Calculated properties

Task: estimate the LDA result for Ta2WRu [Fm-3m].
Answer: formation enthalpy -0.3 eV/atom

Task: estimate the HSE06 result for Ti2VAu [P4/mmm].
Answer: average v_F 4.094 10⁵ m/s

Task: estimate the r2SCAN+D3(BJ) result for Cu2SnCl6 [R3] ((0001) plane strained biaxially by -3%).
Answer: V/N 22 Å³ per atom

Task: estimate the LDA result for ScN [P42/mnm].
Answer: maximum zone-centre phonon frequency ω_max of the modelled cell 655.3 cm-1

Task: estimate the MVS result for KN3 [R-3m] (+4.5% shear strain between [1-100] and [11-20]).
Answer: calculated energy band gap 5.2 eV

Q: What does PET-OMAD-S+D3(BJ) (machine-learned potential) give for BiSbSeTe2 [P2/m] (+1.5% uniaxial strain along [010]) (remark: without LO-TO splitting)?
A: The highest optical phonon frequency at Γ is 162 cm-1.

Task: estimate the LAK result for Pb2CGe [R3m] (remark: doubtful: it includes the strain energy of another functional's geometry).
Answer: formation enthalpy 1.0 eV/atom

Q: What does HSE06 give for Mg2Si [Fm-3m]?
A: The calculated energy band gap is 0.6 eV.
As measured, Mg2Si (Fm-3m) has a band gap of 0.78 eV (antifluorite).

Task: estimate the HSE12s result for NaBiSe2 [R-3m].
Answer: V/N 27 Å³ per atom

Task: estimate the PBEsol result for AlTe [Fm-3m] (using the GaTe cell parameters) (remark: without LO-TO splitting).
Answer: highest optical phonon frequency at Γ 150 cm-1

Q: What does PBEsol+D3(BJ) give for Cs2RbTlCl4 [I4/mmm] (+1% uniaxial deformation along [001]) (remark: without LO-TO splitting)?
A: The highest optical phonon frequency at Γ is 151 cm-1.

Task: estimate the r²SCAN result for TaS [P63/mmc].
Answer: DOS within ~0.4 eV of E_F 0.546 states/eV per atom and maximum zone-centre phonon frequency ω_max of the modelled cell 373.8 cm-1

Task: estimate the M06-SX result for ScGaAlN3 [P3m1] (-0.5% uniaxial deformation along [1-100]).
Answer: calculated min. direct gap 3.611 eV

Task: estimate the HSE06 result for RbKAlF5 [Pmmm] (sheared by +3% between the [010] and [100] axes).
Answer: calculated energy band gap 8.5 eV

Task: estimate the HSE06 result for PtPdAgSi [P4mm].
Answer: DOS within ~0.2 eV of E_F 0.210 states/eV per atom and average v_F 9.657 10⁵ m/s

Q: What does HSE06 give for CoIn4 [I4/mmm]?
A: The V/N is 23 Å³ per atom.